{"compound": "Ba3MgGe2", "space_group": "Pn-3m", "method": "SOGGA", "remark": "doubtful: it includes the strain energy of another functional's geometry", "excess enthalpy over a mechanical mixture of Fm-3m Mg2Ge and Fm-3m Ba2Ge [meV per atom]": 128.8}